{"formula": "diamond cubic Si", "sg": "No. 227", "case": "Nb at an interstitial site (Nb(i)), charge state +2, total spin 3/2, approximate point group Td (-43m)", "xc": "HSE", "remark": "sensitive to the k-mesh", "N↑ − N↓ summed over all Nb atoms [electrons]": 1.30, "N↑ − N↓ summed over all Si atoms [electrons]": 1.70}